r²SCAN+rVV10 run on La3Ir2C2Sb (space group Pmmm) finished: formation energy = -0.70 eV per atom